First-principles data

MgV$_{2}$Cl$_{6}$ (No. 12), sheet, number of layers: 1 by HSE06+D3(BJ) (remark: not the ground state) => maximum site-projected spin moment 2.643 μ_B